At the r2SCAN+rVV10 level, a short-circuited Ru(0001)/wurtzite AlN(0001)/Ru(0001) capacitor (16 cation planes thick, hcp Ru strained to fit the film, abrupt single-domain model, planes counted from the interface that the polarization points away from) (remark: not checked against measurements) shows a density of states at the Fermi level in cation plane 13 of 2.5e-05 per eV per cation, a density of states at the Fermi level in cation plane 14 of 0.00036 per eV per cation, a density of states at the Fermi level in cation plane 15 of 0.0035 per eV per cation and a density of states at the Fermi level in cation plane 16 of 0.010 per eV per cation.